DFT results

| Compound | Case | Functional | Cu-H Mayer bond order (additional bond between the two reactants) | Total Hirshfeld charge on the first reactant's atoms [e] |
|---|---|---|---|---|
| the transition state of the gas-phase ligand exchange CuCl + AlH(CH3)2 → CuH + Al(CH3)2Cl | singlet path, step 1 of 2 | ωB97X-D3(BJ) | 0.12 | 0.20 |